1. HfAu₄Ag in C2/m, monoclinic: DFT (PBEsol) mean distance from the Ag site to its 10 nearest neighbours 2.880 Å
2. Pt₂AgNiSi₄ in Pm, monoclinic: r2SCAN meta-GGA mean distance from the Ag site to its 10 nearest neighbours 2.693 Å